DFT-LDA predicts that wurtzite AlN with Sc on 41.7% of the cation sites ((0001) film at -3% biaxial strain, one quasi-random Al28Sc20N48 cell, single domain) (remark: not checked against measurements) has a piezoelectric constant e33 of 1.99 C m⁻², a piezoelectric constant e31 of -0.81 C m⁻², a piezoelectric constant e15 of -0.42 C m⁻² and an effective e31 of a clamped film of -2.11 C m⁻².
GGA-PBEsol gives w-AlN:La with La at 16.7% of cation sites (0 GPa, Al40La8N48 quasirandom supercell, single configuration, one polar domain) (remark: not checked against measurements) a piezoelectric constant e33 of 1.32 C m⁻², a piezoelectric constant e31 of -0.64 C m⁻², a piezoelectric constant e15 of -0.59 C m⁻² and an effective e31 of a clamped film of -1.12 C m⁻².
GGA-PBEsol gives In-substituted wurtzite AlN (25% of all cation sites) with neighboring c-plane cation layers filled one by one (no applied stress or strain, Al36In12N48 cell, mono-domain) (remark: not checked against measurements) a piezoelectric constant e33 of 1.22 C m⁻², a piezoelectric constant e31 of -0.53 C m⁻², a piezoelectric constant e15 of -0.42 C m⁻² and an effective e31 of a clamped film of -0.89 C m⁻².
r²SCAN gives the polar Pca2₁ phase of HfO2 with 6.25 cat.% Y and 6.25 cat.% Nb (coherently strained (001) film, -2% biaxial, disorder represented by one Hf28Y2Nb2O64 quasirandom cell, single ferroelectric domain, 1-axis long, 3-axis parallel to the fluorite-referenced polarization) (remark: not checked against measurements) a piezoelectric constant e33 of -0.65 C m⁻², a piezoelectric constant e31 of -1.10 C m⁻², a piezoelectric constant e32 of -1.48 C m⁻², a piezoelectric constant e15 of -0.06 C m⁻² and a piezoelectric constant e24 of 0.84 C m⁻².
GGA-PBEsol gives wurtzite AlN co-doped with Ca (16.7% of cation sites) and Hf (16.7% of cation sites) ((0001) thin film under +1% biaxial strain, one quasirandom Al32Ca8Hf8N48 supercell, monodomain state) (remark: not checked against measurements) a piezoelectric constant e33 of 2.11 C m⁻², a piezoelectric constant e31 of -0.66 C m⁻², a piezoelectric constant e15 of -0.26 C m⁻² and an effective e31 of a clamped film of -1.92 C m⁻².
GGA-PBEsol gives wurtzite Al0.75Sc0.25N with oxygen substituted on 6.25% of anion sites and a compensating cation-vacancy concentration of 2.08% of cation sites ((0001) thin film under -3% biaxial strain, one quasirandom Al35Sc12N45O3 supercell, monodomain state) (remark: not checked against measurements) a piezoelectric constant e33 of 1.39 C m⁻², a piezoelectric constant e31 of -0.79 C m⁻², a piezoelectric constant e15 of -0.49 C m⁻² and an effective e31 of a clamped film of -1.37 C m⁻².
r2SCAN+rVV10 predicts that wurtzite Al0.75Sc0.25N with 2.08% Mg on the cation sublattice and 2.08% O on the anion sublattice (0 GPa, Al35Sc12MgN47O quasirandom supercell, single configuration, one polar domain) (remark: not checked against measurements) has a piezoelectric constant e33 of 2.30 C m⁻², a piezoelectric constant e31 of -0.74 C m⁻², a piezoelectric constant e15 of -0.28 C m⁻² and an effective e31 of a clamped film of -1.98 C m⁻².
GGA-PBEsol predicts that polar orthorhombic (Pca21) HfO2 ((101) film at +3% biaxial strain, single domain, axis 1 the long one and 3 along the polarization as counted from fluorite) (remark: not checked against measurements; functionals disagree widely) has a piezoelectric constant e33 of -2.10 C m⁻².